At the optB88-vdW level, SnIn (No. 123) (under 2 GPa pressure) shows a density of states within about 0.2 eV of the Fermi level of 0.534 states/eV per atom and a mean Fermi velocity of 10.83 10⁵ m/s.